Simulation summary

hexagonal La2O3, O-O pair (O_{i}–O_{i}), charge -1, spin 1/2, about C1 symmetry, nucleus: O with 4 La at 2.34 to 2.41 Å and 2 O at 2.41 to 2.56 Å, 2.41 Å from the atom with the most spin
functional: HSE
remark: this charge is never the stable one
isotropic part of the ¹⁷O hyperfine tensor: -25.6 MHz
axial component of the ¹⁷O hyperfine tensor, (A∥ − A_iso)/2: -22.1 MHz
C_Q(¹⁷O): -1.22 MHz
η_Q: 0.13
spin-up minus spin-down electron count in the atom's Voronoi cell: 0.127 electrons
s-projected spin magnetization within the atom's PAW sphere: 0.004 electrons

HfSiO4 (I41/amd), Al on Si's site next to interstitial H, charge -1, spin 1/2, about C1 symmetry, nucleus: O with 1 Si at 1.64 Å and 2 Hf at 2.10 to 2.32 Å, 1.92 Å from the atom with the most spin
functional: r2SCAN on HSE06 geometries
remark: this charge is never the stable one; in a test radical the isotropic part was over 25% off the all-electron value
isotropic part of the ¹⁷O hyperfine tensor: -62.0 MHz
axial component of the ¹⁷O hyperfine tensor, (A∥ − A_iso)/2: -21.3 MHz

rutile TiO2 (P42/mnm), Pt on Ti's site, charge +1, spin 1/2, about C1 symmetry, nucleus: O with 1 Pt at 1.97 Å and 2 Ti at 1.98 Å, 2.76 Å from the atom with the most spin
functional: r2SCAN on HSE06 geometries
remark: in a test radical the isotropic part was over 25% off the all-electron value
isotropic part of the ¹⁷O hyperfine tensor: -3.50 MHz
axial component of the ¹⁷O hyperfine tensor, (A∥ − A_iso)/2: -5.83 MHz

alpha-Al2O3 (No. 167), Mg-Zn pair (Mg_{Al}–Zn_{Al}), charge +1, spin 3/2, about C1 symmetry, nucleus: O with 3 Al at 1.87 to 2.06 Å and 1 Mg at 2.33 Å, with the most spin
functional: r2SCAN on HSE06 geometries
remark: in a test radical the isotropic part was over 25% off the all-electron value
isotropic part of the ¹⁷O hyperfine tensor: -26.1 MHz
axial component of the ¹⁷O hyperfine tensor, (A∥ − A_iso)/2: -31.2 MHz

ordered Hf0.5Zr0.5O2 (No. 7), C-C pair (C_{O}–C_{O}), polar orthorhombic phase, Hf and Zr in alternate (001) planes, charge +1, spin 1/2, on the O site with 2 Hf and 2 Zr at a mean 2.19 Å and the O site with 2 Hf and 2 Zr at a mean 2.19 Å, about C1 symmetry, nucleus: O with 2 Hf at 2.05 to 2.12 Å and 1 Zr at 2.06 Å, 2.71 Å from the atom with the most spin
functional: r2SCAN on HSE06 geometries
remark: this charge is never the stable one; in a test radical the isotropic part was over 25% off the all-electron value
isotropic part of the ¹⁷O hyperfine tensor: -10.4 MHz
axial component of the ¹⁷O hyperfine tensor, (A∥ − A_iso)/2: -4.12 MHz

beta-Ga2O3 (C2/m), Mg on Ga's site next to Zn on Ga's site, charge 0, spin 1, on the Ga site with 4 O at a mean 1.84 Å and the Ga site with 6 O at a mean 2.00 Å, about C1 symmetry, nucleus: O with 2 Ga at 1.90 to 2.06 Å and 1 Zn at 2.01 Å, 3.15 Å from the atom with the most spin
functional: DD-PBE0 on HSE06 geometries
remark: the ground state is unsure
isotropic part of the ¹⁷O hyperfine tensor: -33.7 MHz
axial component of the ¹⁷O hyperfine tensor, (A∥ − A_iso)/2: -57.9 MHz
C_Q(¹⁷O): -10.4 MHz
spin-up minus spin-down electron count in the atom's Voronoi cell: 0.745 electrons

cubic Y2O3, Zn on the Y site (Zn_{Y}), charge +1, spin 1, on the Y site with 6 O at a mean 2.28 Å, about C2 symmetry, nucleus: O with 4 Y at 2.24 to 2.38 Å, 2.8 Å from the atom with the most spin, mean of 2 alike
functional: HSE
remark: a lower, rearranged state exists
isotropic part of the ¹⁷O hyperfine tensor: -6.65 MHz
axial component of the ¹⁷O hyperfine tensor, (A∥ − A_iso)/2: -6.12 MHz
spin-up minus spin-down electron count in the atom's Voronoi cell: 0.070 electrons
s-projected spin magnetization within the atom's PAW sphere: 0.002 electrons
integrated p spin density inside the atomic PAW sphere: 0.065 electrons

HfO2 (No. 29), Ta-H pair (Ta_{Hf}–H_{i}), charge -1, spin 1/2, about C1 symmetry, nucleus: O with 3 Hf at 2.08 to 2.45 Å, 1 H at 2.09 Å and 1 Ta at 2.20 Å, 2.2 Å from the atom with the most spin
functional: PBEsol on HSE06 geometries
remark: the electron may be partly the host's own
isotropic part of the ¹⁷O hyperfine tensor: 0.66 MHz
axial component of the ¹⁷O hyperfine tensor, (A∥ − A_iso)/2: -4.26 MHz
C_Q(¹⁷O): -1.61 MHz
spin-up minus spin-down electron count in the atom's Voronoi cell: 0.045 electrons